DFT results

DFT-r2SCAN gives an O vacancy near the interface of Al2O3 on 4H-SiC(0001) (0.8 Å into the amorphous Al2O3 from interface 1, the Si face, (0001), of 4H-SiC against Al2O3) (remark: one site in one model; shallow levels aren't counted; includes a wider rearrangement of the stack; a lower structure may be missing) a stable charge state at the VBM of 4H-SiC of 2 e and a stable charge q for a Fermi energy at the 4H-SiC conduction-band edge of 0.00 e.